{"compound": "monoclinic Al3Ga3P2As3Sb", "space_group": "Cm", "method": "r2SCAN", "electron band mass [m₀]": 0.21}